Computed values

rMS-RPBEl run on Zr₃Ta₂C₅ (space group C2/m), W_Ta, 1 in 6 (remark: doubtful: it includes the strain energy of another functional's geometry) finished: substitutional energy = 1.7 eV
DFT (LDA) run on Cs2CaCdI6 (space group P-3m1), (10-10) surface, 21.4 Å film (remark: doubtful: it includes the strain energy of another functional's geometry) finished: γ_surf = 0.1 J/m^2